formula & space group & case & functional & remark & result \\
\hline
rock-salt tin monoarsenide & Fm-3m & - & r²SCAN + Boltzmann transport & this method missed its lab check; the phonons aren't converged & intrinsic (phonon-limited) resistivity ρ at 295 K 9.48 μΩ-cm; intrinsic (phonon-limited) resistivity ρ at 373 K 12.1 μΩ-cm; intrinsic (phonon-limited) resistivity ρ at 673 K 22.0 μΩ-cm \\
a free-standing (101) film of 8 cation layers cut from tetragonal (P42/nmc) ZrO2 & - & indexed on a 3.6 × 3.6 × 5.2 Å cell, with 4 × (O replaced by 2 F) on each face per 45 Å² cell & one-shot HSE06 on r²SCAN+rVV10 orbitals and geometries & not checked against measurements & energy of the parent bulk crystal relative to the bulk monoclinic (P21/c) phase 96.6 meV per cation \\
reaction WO2Br2(g) + e⁻ → WOBr2⁺(g) + O(g) + 2e⁻ & - & - & PBE0-D3(BJ)//ωB97X-D3(BJ) & not checked against measurements & Eth (thermochemical, 0 K) 15.36 eV \\
N_O in amorphous In-Ga-Zn-O (In:Ga:Zn = 3:1:1) & - & at an O site originally bonded to In at 2.09 Å, In at 2.12 Å, In at 2.15 Å & HSE & a learned potential made the glass; not checked against measurements, and a related check on crystals missed; one site in one model & (1+/1−) CTL above the VBM 1.93 eV \\
Mo(CO)6 adsorbed on Mo(110), with half a layer of O in threefold hollows (2×1) & - & coverage 0.89 per nm², intact & r²SCAN+rVV10 & at best metastable, as a reacted form is lower in r2SCAN+rVV10 & total Bader charge summed over the adsorbate atoms, net of nuclear charge -1.08 e; work function change upon adsorption 0.04 eV \\
penetration of atomic fluorine into the silicon-terminated (111) surface of C54-phase TiSi2 & - & axes a < b < c, the most weakly bound atom of an adsorbed layer of 10.3 F atoms/nm² (7 per cell), with the others left on the surface, from its most stable site on the surface to that up to 2.15 Å deep & rev-vdW-DF2 & not checked against measurements; the clean surface is partly reconstructed; the layer reconstructs the surface, and other reconstructions may be lower; a whole plane shifted sideways, so it may depend on the slab's size; the saddle leads to a state with a displaced host atom & effective barrier for the overall process, ZPE not included 4.18 eV; ZPE correction to the activation energy -0.02 eV; preexponential factor A at 300 °C 7.2e+12 s⁻¹ \\
Li13Sn5 & P-3m1 & r2SCAN structure & GGA-PBEsol & - & ballistic-limit conductance per cross-sectional area, current crossing the (0001) plane 0.213 ×10¹⁵ S/m²; ballistic-limit conductance per cross-sectional area, current crossing the (10-10) plane 0.332 ×10¹⁵ S/m²; ballistic-limit conductance per cross-sectional area, current crossing the (11-20) plane 0.329 ×10¹⁵ S/m²; ballistic-limit conductance per cross-sectional area, current crossing the (10-11) plane 0.323 ×10¹⁵ S/m² \\
CH2CCCHCHCH adsorbed on IrAl(110) exposing both Al and Ir atoms & - & - & rev-vdW-DF2 & - & minimum adsorbate–surface C–Ir distance 2.06 Å; minimum adsorbate–surface C–Al distance 2.32 Å; longest carbon-carbon bond length in the adsorbate 1.47 Å \\